Within PBEsol (partly with r²SCAN force constants) + T-matrix, C on N's site in wurtzite AlN (P63mc) (neutral, 1 unpaired electron) (remark: not checked against measurements; leaves out scattering by the defect's spin or reorientation; from a small supercell, whose images affect the defect strongly; rough, as a distortion around the defect is nearly unstable; the force constants are rough; sensitive to a small gap between the defect's levels) is found to have a lowest resonant phonon-scattering frequency (sharp or broad, from the scattering phase shifts) of 1.5 THz.